Simulation summary

gas-phase reaction HfI4 + Si(OSiH3)3 → HfI3 + SiI(OSiH3)3, second reactant: a molecular model of an E′ centre, which is a threefold Si with an unpaired electron; surface modeled: silica by ωB97X-D3(BJ) -> net atomic charge of Hf in the first product by Hirshfeld partitioning 0.37 e, interatomic distance R(Si-I) of the newly created bond in the second product 2.43 angstrom, BO_Mayer(Si–I) of the new bond in product 2 1.07, Hirshfeld charge of the reaction-site Si atom in the second product 0.53 e